theta-Al2O3 in C2/m / r²SCAN / nearest neighbours (Al–O) 1.75 Å
V4CuO11 in Cm / r²SCAN / nearest neighbours (V–O) 1.62 Å / nearest neighbours (Cu–O) 1.85 Å